DFT results

* 3C-SiC:In (F-43m, [In] = 3.0×10²¹ cm⁻³, 6.25% of C sites), neutral dopants on a regular lattice, r2SCAN cell of the dopant-free crystal, SOC off: TASK on r2SCAN geometries (remark: not checked against measurements; the valence band edge is ill-defined) theoretical mean energy of the second-lowest majority-spin in-gap impurity band relative to the VBM 1.55 eV, theoretical bottom of the second majority-spin impurity band from the bottom of the gap, above the valence-band edge 1.09 eV, theoretical E_top of the second-lowest majority-spin gap impurity band, referenced to E_V 1.99 eV, occupation of the second-lowest majority-spin in-gap impurity band 88 %, percentage of the second-lowest majority-spin gap impurity band residing on the In atom 32 %, proportion of the second-lowest in-gap impurity band localised on the neighbours of In (majority spin) 24 %
* rutile-phase GeO₂ (space group P42/mnm) with 6.25% of the Ge atoms replaced by Mo (2.2×10²¹ cm⁻³), neutral dopants on a regular lattice, r2SCAN cell of the dopant-free crystal, SOC off: TASK on r2SCAN geometries (remark: not checked against measurements) theoretical mean energy of the second-lowest majority-spin in-gap impurity band relative to the VBM 2.30 eV, theoretical bottom of the second majority-spin impurity band from the bottom of the gap, above the valence-band edge 2.23 eV, theoretical E_top of the second-lowest majority-spin gap impurity band, referenced to E_V 2.37 eV, occupation of the second-lowest majority-spin in-gap impurity band 100 %, percentage of the second-lowest majority-spin gap impurity band residing on the Mo atom 70 %, proportion of the second-lowest in-gap impurity band localised on the neighbours of Mo (majority spin) 21 %